First-principles data

Formula & Space group & Theory & Result & measured \\
\hline
Mg2GeSiN4 & Pc & r2SCAN+rVV10 with independent particles and HSE06's gap & Abbe number 38.7; spread of the onset of absorption between polarisations 0.25 eV; electronic permittivity by independent particles 4.12; limiting solar efficiency of a film 500 nm thick 0.0 %; absorption coefficient at 589 nm 0.00 per μm & - \\
Rb5AsS4Br2 & Amm2 & r2SCAN with independent particles and HSE06's gap & Abbe number 23.4; electronic permittivity by independent particles 3.09; limiting solar efficiency of a film 500 nm thick 0.4 %; absorption coefficient at 589 nm 0.00 per μm & - \\
Ga2BaGeSe6 & #1 & r2SCAN with independent particles and HSE06's gap & Abbe number 8.93; spread of the onset of absorption between polarisations 0.20 eV; electronic permittivity by independent particles 6.39; limiting solar efficiency of a film 500 nm thick 5.1 %; absorption coefficient at 589 nm 0.00 per μm & - \\
Mg3SeS2 & #9 & an independent-particle absorption spectrum (r2SCAN+rVV10, shifted to G0W0's gap) & Abbe number 30.6; photon energy at which absorption reaches 1 per μm 5.18 eV; long-wave birefringence by independent particles 0.000; spread of the onset of absorption between polarisations 0.09 eV; long-wave refractive index by independent particles 1.93; electronic permittivity by independent particles 3.72 & - \\
InGaS3 & P61 & r2SCAN+rVV10 with independent particles and HSE06's gap & Abbe number 15.1; spread of the onset of absorption between polarisations 0.08 eV; electronic permittivity by independent particles 5.64; limiting solar efficiency of a film 500 nm thick 2.1 %; absorption coefficient at 589 nm 0.00 per μm & - \\
ZnAl10O16 & R3m & r2SCAN with independent particles and HSE06's gap & Abbe number 79.3; spread of the onset of absorption between polarisations 0.21 eV; electronic permittivity by independent particles 2.88; limiting solar efficiency of a film 500 nm thick 0.0 %; absorption coefficient at 589 nm 0.00 per μm & - \\
TiSrO3 & #38 & r2SCAN with independent particles and HSE06's gap & Abbe number 19.7; spread of the onset of absorption between polarisations 0.06 eV; electronic permittivity by independent particles 4.89; limiting solar efficiency of a film 500 nm thick 0.1 %; absorption coefficient at 589 nm 0.00 per μm & TiSrO3 (Pm-3m): electronic permittivity = 6.1 (from refractive index squared) \\
Ba2SeO5 & I4mm & r2SCAN with independent particles and HSE06's gap & Abbe number 48.2; spread of the onset of absorption between polarisations 0.57 eV; electronic permittivity by independent particles 3.24; limiting solar efficiency of a film 500 nm thick 0.0 %; absorption coefficient at 589 nm 0.00 per μm & - \\
scheelite-type SrMoO4 & I41/a & r2SCAN with independent particles and HSE06's gap & Abbe number 31.4; spread of the onset of absorption between polarisations 0.10 eV; electronic permittivity by independent particles 3.91; limiting solar efficiency of a film 500 nm thick 0.0 %; absorption coefficient at 589 nm 0.00 per μm & - \\
Sn2CaO5 & #55 & r2SCAN with independent particles and HSE06's gap & Abbe number 35.3; spread of the onset of absorption between polarisations 0.11 eV; electronic permittivity by independent particles 3.49; limiting solar efficiency of a film 500 nm thick 0.0 %; absorption coefficient at 589 nm 0.00 per μm & - \\
V2HfO7 & #205 & r2SCAN+U with independent particles and r2SCAN+U's gap & Abbe number 9.5; spread of the onset of absorption between polarisations 0.00 eV; electronic permittivity by independent particles 4.21; absorption coefficient at 589 nm 0.00 per μm; limiting solar efficiency of a film 50 nm thick 1.5 % & - \\